Calculated properties

| Crystal | System | Theory | Remark | Result |
|---|---|---|---|---|
| interstitial oxygen just below the Al/Rh-terminated (110) surface of RhAl | most favorable subsurface site in the top 2.15 Å for the most weakly adsorbed atom at a coverage of 10.6 O atoms per nm² (8 per supercell), the rest left on the surface | rev-vdW-DF2 | the layer reconstructs the surface, and other reconstructions may be lower; a whole plane shifted sideways, so it may depend on the slab's size; metastable, as a structure with another adatom moved lies lower | height of O above the clean surface's top atoms -0.98 Å; distance from O to the nearest Al 1.87 Å; distance from O to the nearest Rh 2.12 Å; distance from O to the nearest other O of the layer 2.62 Å; Bader charge of O -1.49 e |
| transition state for O penetration into the Si-terminated NbSi<sub>2</sub>(10-12) surface | the most weakly bound atom of an adsorbed layer of 4.9 O atoms/nm² (5 per cell), with the others left on the surface, between its most stable site up to 2.15 Å deep and that 2.15 to 4.3 Å deep | rev-vdW-DF2 | - | height of O above the clean surface's top atoms -2.92 Å; distance from O to the nearest Si 1.66 Å; distance from O to the nearest Nb 1.99 Å; distance from O to the nearest other O of the layer 3.31 Å; Bader charge of O -1.54 e |
| subsurface interstitial O under the Ni-terminated δ-Ni2Si(100) surface | axes b < a < c, the most weakly bound atom of an adsorbed layer of 5.7 O atoms/nm² (3 per cell), with the others left on the surface, most stable site up to 2.15 Å deep | rev-vdW-DF2 | - | height of O above the clean surface's top atoms -0.55 Å; distance from O to the nearest Si 1.67 Å; distance from O to the nearest Ni 1.86 Å; distance from O to the nearest other O of the layer 2.64 Å; Bader charge of O -1.28 e |
| interstitial oxygen just below the Al/Ir-terminated (110) surface of IrAl | most favorable subsurface site in the top 2.15 Å for the most weakly adsorbed atom at a coverage of 9.8 O atoms per nm² (5 per supercell), the rest left on the surface | rev-vdW-DF2 | - | height of O above the clean surface's top atoms -0.26 Å; distance from O to the nearest Al 1.87 Å; distance from O to the nearest Ir 2.06 Å; distance from O to the nearest other O of the layer 2.45 Å; Bader charge of O -1.26 e |
| one oxygen atom incorporated on the cobalt sublattice of CoAl at 4.1 Å below the Al/Co-terminated (110) face | off-site relaxation of O | rev-vdW-DF2 | - | height of O above the clean surface's top atoms -3.30 Å; displacement of O from the lattice site 1.17 Å; distance from O to the nearest Co 1.94 Å; distance from O to the nearest Al 1.96 Å; Bader charge of O -1.67 e; largest displacement of a host atom 0.28 Å |
| atomic O on the Al/Sc-terminated Al3Sc(111) surface | the most weakly bound atom of an adsorbed layer of 4.6 O atoms/nm² (4 per cell), with the others left on the surface, most stable site | rev-vdW-DF2 | - | height of O above the clean surface's top atoms 0.84 Å; distance from O to the nearest Al 1.84 Å; distance from O to the nearest Sc 2.03 Å; distance from O to the nearest other O of the layer 3.68 Å; Bader charge of O -1.61 e |
| transition state for O penetration into the Si-terminated NiSi<sub>2</sub>(111) surface | O areal density 2.0 × 10¹⁴ cm⁻², lowest-energy subsurface site no deeper than 2.58 Å ↔ lowest-energy site at 2.58–5.16 Å depth | rev-vdW-DF2 | - | height of O above the clean surface's top atoms -2.96 Å; distance from O to the nearest Si 1.70 Å; distance from O to the nearest Ni 1.96 Å; Bader charge of O -1.56 e |
| transition state for diffusion of O into the Si-terminated tetragonal MoSi2(112) surface | O areal density 1.2 × 10¹⁴ cm⁻², lowest-energy subsurface site no deeper than 2.15 Å ↔ lowest-energy site at 2.15–4.3 Å depth | rev-vdW-DF2 | - | height of O above the clean surface's top atoms -3.02 Å; distance from O to the nearest Si 1.81 Å; distance from O to the nearest Mo 1.99 Å; Bader charge of O -1.52 e |
| atomic oxygen incorporated interstitially just below the Si-terminated (111) facet of C54 TiSi<sub>2</sub> | axes a < b < c, 1.5 O atoms/nm², most stable site up to 2.15 Å deep | rev-vdW-DF2 | the clean surface is partly reconstructed | height of O above the clean surface's top atoms -1.72 Å; distance from O to the nearest Si 1.77 Å; distance from O to the nearest Ti 1.98 Å; Bader charge of O -1.59 e |
| Mo<sub>3</sub>Si(110) slab with one O atom substituted at the Mo site 1.5 Å below its Si-terminated surface | off-site relaxation of O | rev-vdW-DF2 | metastable, as the impurity lies lower away from the site | height of O above the clean surface's top atoms -0.06 Å; displacement of O from the lattice site 1.84 Å; distance from O to the nearest Si 1.74 Å; distance from O to the nearest Mo 2.02 Å; Bader charge of O -1.33 e; largest displacement of a host atom 0.37 Å |
| transition state for diffusion of O into the Ru/Si-terminated CsCl-type RuSi(110) surface | the most weakly bound atom of an adsorbed layer of 5.5 O atoms/nm² (4 per cell), with the others left on the surface, between its most stable site on the surface and that 2.15 to 4.3 Å deep | rev-vdW-DF2 | the layer reconstructs the surface, and other reconstructions may be lower | height of O above the clean surface's top atoms -2.77 Å; distance from O to the nearest Si 1.75 Å; distance from O to the nearest Ru 2.05 Å; distance from O to the nearest other O of the layer 4.19 Å; Bader charge of O -1.46 e |
| interstitial O in the Al(111) subsurface | O areal density 2.0 nm⁻², energetically preferred site between 2.15 and 4.3 Å deep | rev-vdW-DF2 | - | height of O above the clean surface's top atoms -2.95 Å; distance from O to the nearest Al 1.89 Å; Bader charge of O -1.85 e |
| one oxygen atom incorporated on the ruthenium sublattice of RuAl at 4.2 Å below the Al/Ru-terminated (110) face | off-site relaxation of O | rev-vdW-DF2 | - | height of O above the clean surface's top atoms -4.75 Å; displacement of O from the lattice site 1.15 Å; distance from O to the nearest Al 1.86 Å; distance from O to the nearest Ru 2.27 Å; Bader charge of O -1.42 e; largest displacement of a host atom 0.09 Å |
| interstitial O in the Rh(110) subsurface | O coverage of 1.6 atoms/nm², most favorable site at most 2.15 Å beneath the surface | rev-vdW-DF2 | - | height of O above the clean surface's top atoms -2.29 Å; distance from O to the nearest Rh 1.95 Å; Bader charge of O -0.80 e |
| atomic O on the Ta(110) surface | 1.6 O atoms/nm², most stable site | rev-vdW-DF2 | - | height of O above the clean surface's top atoms 1.13 Å; distance from O to the nearest Ta 2.05 Å; Bader charge of O -1.20 e |
| O in place of one Ti atom 4.2 Å below the TiN(100) surface | off-site relaxation of O | rev-vdW-DF2 | run without spin, though it may be magnetic | height of O above the clean surface's top atoms -3.48 Å; displacement of O from the lattice site 1.24 Å; distance from O to the nearest Ti 1.92 Å; distance from O to the nearest N 2.10 Å; Bader charge of O -0.92 e; largest displacement of a host atom 0.48 Å |
| subsurface O interstitial at the Si-terminated TaSi<sub>2</sub>(10-12) surface | most favorable subsurface site in the top 2.15 Å for the most weakly adsorbed atom at a coverage of 4.9 O atoms per nm² (5 per supercell), the rest left on the surface | rev-vdW-DF2 | - | height of O above the clean surface's top atoms -0.29 Å; distance from O to the nearest Si 1.67 Å; distance from O to the nearest Ta 2.02 Å; distance from O to the nearest other O of the layer 2.32 Å; Bader charge of O -1.54 e |
| CoSi<sub>2</sub>(111) slab with one O atom substituted at the Co site 3.8 Å below its Si-terminated surface | off-site relaxation of O | rev-vdW-DF2 | - | height of O above the clean surface's top atoms -3.59 Å; displacement of O from the lattice site 1.13 Å; distance from O to the nearest Si 1.71 Å; Bader charge of O -1.61 e; largest displacement of a host atom 0.37 Å |
| O/Ru(0001) penetration TS | O coverage 1.7 × 10¹⁴ cm⁻², lowest-energy adsorption site ↔ lowest-energy subsurface site no deeper than 2.15 Å | rev-vdW-DF2 | - | height of O above the clean surface's top atoms -0.73 Å; distance from O to the nearest Ru 1.88 Å; Bader charge of O -0.90 e |
| O in place of one Co atom 3.0 Å below the Co/Si-terminated CoSi(100) surface | O relaxes off the site | rev-vdW-DF2 | run without spin, though it may be magnetic | height of O above the clean surface's top atoms -1.96 Å; displacement of O from the lattice site 1.21 Å; distance from O to the nearest Si 1.77 Å; distance from O to the nearest Co 1.95 Å; Bader charge of O -1.51 e; largest displacement of a host atom 0.23 Å |
| O in place of one W atom 5.1 Å below the Si-terminated tetragonal WSi2(112) surface | O relaxes off the site | rev-vdW-DF2 | - | height of O above the clean surface's top atoms -5.48 Å; displacement of O from the lattice site 1.23 Å; distance from O to the nearest Si 1.71 Å; Bader charge of O -1.64 e; largest displacement of a host atom 0.27 Å |
| subsurface O interstitial at the Si-terminated IrSi(011) surface | axes b < a < c, 1.3 O atoms/nm², most stable site up to 2.15 Å deep | rev-vdW-DF2 | - | height of O above the clean surface's top atoms -2.25 Å; distance from O to the nearest Si 1.71 Å; distance from O to the nearest Ir 2.05 Å; Bader charge of O -1.49 e |
| interstitial O in the Ir(111) subsurface | least tightly bound of 3 adsorbed O per cell (5.2 per nm²), incorporated at its most favorable site 2.15 to 4.3 Å into the slab, with the others kept on the surface | rev-vdW-DF2 | - | height of O above the clean surface's top atoms -3.64 Å; distance from O to the nearest Ir 1.95 Å; distance from O to the nearest other O of the layer 5.33 Å; Bader charge of O -0.85 e |
| O in place of one Ti atom 1.3 Å below the Al-terminated Al3Ti(110) surface | O relaxes off the site | rev-vdW-DF2 | metastable, as the impurity lies lower away from the site | height of O above the clean surface's top atoms -0.06 Å; displacement of O from the lattice site 1.83 Å; distance from O to the nearest Al 1.85 Å; Bader charge of O -1.75 e; largest displacement of a host atom 0.44 Å |